compound & space group & method & lowest zone-center optical phonon frequency (negative if imaginary) [1/cm] \\
\hline
In$_{2}$PAs & I$\bar{4}$2d, no. 122 & DFT (PBEsol) & 54.96 \\
CuZnSSe & P3m1, no. 156 & DFT (PBE) & 62.36 \\
TiMoAl$_{4}$ & C2/m, no. 12 & DFT (PBEsol) & 127.9 \\
Al$_{2}$PAs & R3m, no. 160 & SevenNet-0 (machine-learned potential) & 102.7 \\